DFT results

one In atom on free-standing monolayer 1H-MoS2 with one S vacancy in the top face, under 6% biaxial tensile strain, adsorbed from above, 80-atom sheet supercell by r²SCAN+rVV10 -> ε_HOMO relative to E_vac on the atom's side -5.60 eV, lowest unoccupied level relative to vacuum on the atom side -5.08 eV